According to r²SCAN+SOC, Zr5Te6 (space group P-3m1) has a density of states within about 0.4 eV of the Fermi level of 0.561 states/eV per atom.
According to DFT (PBEsol), Se substituting for O (site 3 of 3) in Ta2O5 (space group Cmmm) (2% Se) has a theoretical widest gap near the Fermi level of 1.371 eV and a theoretical gap between filled and empty levels of 1.371 eV. In the lab, Ta2O5 (phase not stated) shows a band gap of 4.0 eV (n-type).
According to DFT (PBEsol), CrMoB2 (space group Amm2) has a volume of 9.2 Å³ per atom.
At the HSE06 hybrid DFT level, HfZrMo (space group I4mm) (remark: doubtful: it includes the strain energy of another functional's geometry) shows a formation energy of 0.06 eV per atom.
At the HSE06 hybrid DFT level, Ti replacing Cd (Ti_Cd) in Cu2CdSiS4 (space group Pmn2_1) (1 in 4) shows a theoretical widest gap near the Fermi level of 1.780 eV, a theoretical gap between filled and empty levels of 1.780 eV, a net spin moment of the cell of 2 μB and a largest spin moment on one atom of 1.576 μB. In the lab, undoped Cu2CdSiS4 (wurtz-stannite, Pmn21) shows a band gap of 2.45 eV (300 K, indirect).
According to DFT (PBEsol), LaY3Hf3 (space group Amm2) has a volume of 26.6 Å³ per atom.
At the r²SCAN-L level, Fe8Pt4NiPd (space group Amm2) shows a density of states within about 0.4 eV of the Fermi level of 0.860 states/eV per atom, a spin polarisation near the Fermi level of -21.27 % and a largest spin moment on one atom of 2.837 μB.
According to HSEsol, the Fe6SiGe2(10-10) surface (space group P-62m) (5.6 Å film) has a theoretical band gap of 0.00 eV.
According to r²SCAN+rVV10, the (010) surface of SnSiGe2 (space group Imm2) (13.6 Å film, hydrogen-capped) has an ionization potential of 4.24 eV.
At the r²SCAN+SOC level, the VPd2Au2(110) surface (space group I4/mmm) (5.9 Å film) shows a surface energy of 1.63 J/m².
At the r2SCAN meta-GGA level, ordered Mg0.4Zn0.6Se0.4Te0.6 (space group R3m) shows a hole mass (harmonic mean over directions) of 0.348 m_e.
According to PBEsol+D3, InAlCl6 (space group C2) has a mean electron effective mass of 0.99 electron masses.